Calculated properties

According to r²SCAN+rVV10, Hf2Ni2AlAs (I-42d) (-1% uniaxial strain along [001]) has a hole conductivity effective mass (directional harmonic mean) of 0.585 m0, an E_strained − E_unstrained of 1.134 meV per atom and a uniaxial stress (+ tensile, − compressive) of -2.214 GPa.